Simulation summary

formula  symmetry  system  method  remark  result
monoclinic Mg3In2SnO8  Cm  neutral Mg-site vacancy (VMg) (site 1 of 3), supercell of 28 atoms  r2SCAN meta-GGA  -  theoretical HOMO-LUMO energy gap ΔE_HL 0.436 eV
rhombohedral Al6BP7  R3m  neutral P-site vacancy (VP) (site 4 of 7), relative to the pure elements, supercell of 56 atoms  r2SCAN meta-GGA  doubtful  defect formation enthalpy ΔH_f 4.4 eV
monoclinic InGa5TeSe2S3  Cm  -  rev-vdW-DF2  -  hole effective mass (harmonic mean over directions) 0.266 m0; InGa5TeSe5–InGa5TeS5 mixing energy (Cm endmembers as reference) 3.940 meV/atom
tetragonal InAsS4  I-4  Ru substitutional on As (RuAs), 1 out of 5  DD-r2SCANH  -  theoretical largest spacing between adjacent energy levels near the Fermi level 1.879 eV; theoretical HOMO-LUMO energy gap ΔE_HL 1.879 eV; total magnetic moment per cell 1 Bohr magnetons; largest atomic spin magnetic moment 0.536 Bohr magnetons